HISS run on (010)-oriented NbRhO4 surface in P2/c, film thickness 11.4 Å finished: valence band maximum below the vacuum level = 8.5 eV
LDA run on Ga2ZnCu2S5 in Cm finished: ΔH_f = -0.7 eV per atom
AM05 run on Rh6MnTa in P4/mmm finished: net magnetization = 0.4 μ_B/atom
LAK run on W4VCN4 in P3m1 finished: near-Fermi-level density of states (DOS, window half-width ≈ 0.4 eV) = 0.397 states/eV per atom
WC run on CoPt5 in P-62m finished: near-Fermi-level density of states (DOS, window half-width ≈ 0.2 eV) = 1.492 states/eV per atom, spin polarisation near the Fermi level = -38.64 %, largest local magnetic moment (spin contribution) = 2.098 μ_B
HISS+SOC run on Ni2SnSb in Pmmn, (001) surface, 13.5 Å film finished: calculated band gap E_g = 0.0 eV
HSE run on (010)-oriented HfZn2O4 surface in Pbam, film thickness 14.4 Å finished: electron affinity (EA) = 2.4 eV
GGA-PBEsol run on GaFe3Ta2 in P6_3/mmc finished: near-Fermi-level density of states (DOS, window half-width ≈ 0.4 eV) = 0.894 states/eV per atom, spin polarisation near the Fermi level = 5.03 %, Voigt–Reuss–Hill shear modulus = 114.7 GPa, modulus of elasticity (Hill average) = 295.4 GPa, elastic constant C11 = 424.8 GPa, elastic constant C12 = 143.3 GPa
r²SCAN run on Cd3Zn3Hg4S6Te4 in Cm finished: mixing enthalpy with respect to R3m Hg2Cd3S3Te2 and R3m Hg2Zn3S3Te2 = 1.384 meV/atom
LDA run on (100)-oriented CoIr3Ru surface in C2/m, film thickness 9.7 Å finished: vacuum work function = 5.4 eV
MACE-MPA-0 (machine-learned potential) run on La2AuIn8 in P4/mmm, Pt substituting for Au, 1 in 4 finished: substitutional energy = -1.0 eV
r²SCAN run on (100)-oriented AlRu2La2 surface in Immm, film thickness 6.0 Å finished: calculated band gap E_g = 0.0 eV
r²SCAN run on 6H-BaRuO3 in P63/mmc, Au substituting for Ru (site 2 of 2), 1 in 6 finished: near-Fermi-level density of states (DOS, window half-width ≈ 0.4 eV) = 0.645 states/eV per atom
TASK run on (110)-oriented RuTa3 surface in Fm-3m, film thickness 6.8 Å finished: near-Fermi-level density of states (DOS, window half-width ≈ 0.2 eV) = 0.882 states/eV per atom
HSE run on Al2BaTe4 in P4/nbm finished: calculated band gap E_g = 2.3 eV
TASK run on (110)-oriented Nb5C2 surface in C2/c, film thickness 10.0 Å finished: near-Fermi-level density of states (DOS, window half-width ≈ 0.2 eV) = 0.466 states/eV per atom
BEEF-vdW run on Ag2Pt3 in R-3m, neutral Ag vacancy defect, calculated in a cell of 35 atoms finished: near-Fermi-level density of states (DOS, window half-width ≈ 0.4 eV) = 0.856 states/eV per atom
N12-SX run on AgBa2O2F in R-3m finished: calculated band gap E_g = 4.1 eV
vdW-DF2 run on Ni4ZrTi2Si4 in Immm finished: ΔH_f = -0.6 eV per atom
TM run on (11-20)-oriented Ba4N2HBr surface in R-3m, film thickness 8.0 Å finished: calculated lowest direct bandgap = 0.914 eV
r²SCAN run on PdPtSi2 in P2_1/m, neutral Pd vacancy defect, 32-atom supercell, elemental reference states finished: defect formation enthalpy ΔH_f = 1.7 eV
HSE run on (010)-oriented CrCu2Na2Te4 surface in C2/m, film thickness 5.9 Å (remark: doubtful) finished: calculated band gap E_g = 0.2 eV
GGA-PBEsol run on (100)-oriented NbEuNaKO5 surface in P4/nmm, film thickness 11.3 Å finished: net magnetization = 0.7 μ_B/atom
r²SCAN run on IrTaO4 in C2/m finished: conduction-band effective mass = 0.63 m0